Q: What does r2SCAN+rVV10 give for a neutral Al atom on Si's site in biaxially strained H-passivated Si(001)-2×1 (ε = −3.0%) (computational cell spanning 2.22 nm^2)?
A: The mean length of the Al atom's bonds to the host (in the top atomic layer) is 2.51 Å, the mean length of the Al atom's bonds to the host (in the second atomic layer) is 2.43 Å, the mean length of the Al atom's bonds to the host (in the third atomic layer (between the dimer rows)) is 2.42 Å, the mean length of the Al atom's bonds to the host (in the third atomic layer (under a dimer row)) is 2.41 Å, the mean length of the Al atom's bonds to the host (in the fourth atomic layer (between the dimer rows)) is 2.42 Å and the mean length of the Al atom's bonds to the host (in the fourth atomic layer (under a dimer row)) is 2.38 Å.